Simulation summary

InGaTe3 in P21/c, (001) surface, 11.0 Å film / HSE / surface energy 0.25 J/m²
BaGa2Ge2 in P-3m1, (10-11) surface, 10.0 Å film / SevenNet-l3i5 (machine-learned potential) / surface energy 0.34 J/m²
Ca3In4Mg in P4/mmm, (110) surface plane, 5.3 Å thick film / GGA-PBEsol (remark: doubtful: the cells may differ in a second way, such as a distortion that only some of them made, so their differences needn't come from the stated change) / surface energy 0.63 J/m²
F6Na2Th in P-31m, (11-20) surface plane, 11.3 Å thick film / r²SCAN-L (remark: doubtful: it includes the strain energy of another functional's geometry) / surface energy 0.45 J/m²
Al2CoHf in Cmcm, (001) surface plane, 16.5 Å thick film / HISS (remark: doubtful: it includes the strain energy of another functional's geometry) / surface energy 2.32 J/m²
Mo3Ru5 in P-6m2, (11-20) surface, 4.1 Å film / HSE (remark: doubtful: it includes the strain energy of another functional's geometry) / surface energy 2.89 J/m²
CoGeLaN in P4/nmm, (100) surface plane, 5.7 Å thick film / r²SCAN / surface energy 1.56 J/m²
Mg2NSc6 in Fm-3m, (111) surface plane, 10.4 Å thick film / r²SCAN / surface energy 1.29 J/m²
Fe5Pt3PdNi in P4mm, (110) surface, 3.8 Å film / GGA-PBEsol / surface energy 2.40 J/m²
Rh2ZnSn4 in R-3m, (10-11) surface, 3.7 Å film / r²SCAN / surface energy 0.84 J/m²
AlGa3Pt2Sc2 in Cm, (010) surface plane, 4.2 Å thick film / r²SCAN / surface energy 1.61 J/m²
Cu2IrMg3 in P-3m1, (10-10) surface plane, 11.4 Å thick film / WC (remark: doubtful: it includes the strain energy of another functional's geometry) / surface energy 1.54 J/m²
AlBaGaTe4 in P4/nbm, (100) surface plane, 12.6 Å thick film / BEEF-vdW / surface energy 0.25 J/m²
MnMoP2 in P6_3/mmc, (11-20) surface plane, 6.4 Å thick film / HSE (remark: doubtful: it includes the strain energy of another functional's geometry) / surface energy 2.35 J/m²
CaMg2O8P2 in P-3, (10-11) surface plane, 7.7 Å thick film / r²SCAN / surface energy 0.53 J/m²
Ba2HoNbO6 in Fm-3m, (110) surface plane, 8.9 Å thick film / GGA-PBEsol / surface energy 1.30 J/m²
Al2LaNiRh in P4/nmm, (100) surface plane, 4.3 Å thick film / HSEsol (remark: doubtful: it includes the strain energy of another functional's geometry) / surface energy 1.33 J/m²
GeOZr3 in Cmcm, (100) surface plane, 5.3 Å thick film / LDA (remark: doubtful: it includes the strain energy of another functional's geometry) / surface energy 2.04 J/m²
Au3InSb2 in I4/mmm, (100) surface, 7.9 Å film / r²SCAN / surface energy 0.69 J/m²
CoMnS3 in P2_1/m, (010) surface plane, 6.5 Å thick film / r²SCAN (remark: doubtful) / surface energy 0.86 J/m²
Nb4RhTa3 in P4/mmm, (110) surface plane, 11.5 Å thick film / PET-OMat-S (machine-learned potential) / surface energy 2.11 J/m²
NbIr4Al5 in P4/mmm, (110) surface, 8.4 Å film / MS-B86bl (remark: doubtful: it includes the strain energy of another functional's geometry) / surface energy 2.19 J/m²
Al3Ca3Ge2Zn in P-62m, (10-10) surface plane, 6.0 Å thick film / HSE (remark: doubtful: it includes the strain energy of another functional's geometry) / surface energy 1.05 J/m²
O3Rb in P2_1/c, (001) surface plane, 11.2 Å thick film / HSE (remark: doubtful: it includes the strain energy of another functional's geometry) / surface energy -0.07 J/m²